Within HISS, a (110)-oriented tetragonal silver chloride surface (space group P4_2/mnm) (slab thickness = 17.5 Å) (remark: doubtful: the cells may differ in a second way, such as a distortion that only some of them made, so their differences needn't come from the stated change) is found to have a calculated band gap of 3.57 eV. When bulk AgCl (Fm-3m) is measured, the band gap is 3.2 eV (298 K).

a (10-10)-oriented rhombohedral potassium azide surface (space group R-3m) (slab thickness = 10.7 Å) was studied in N12-SX, where its calculated band gap equals 2.56 eV.

a (100)-oriented tetragonal Tl2MgSiTe4 surface (space group I-42m) (slab thickness = 12.5 Å) was studied in HSE06, where its calculated band gap equals 1.36 eV.

Within HSE06, a (100)-oriented orthorhombic Au2CoLa5 surface (space group Pbam) (slab thickness = 13.5 Å) is found to have a calculated band gap of 0.00 eV.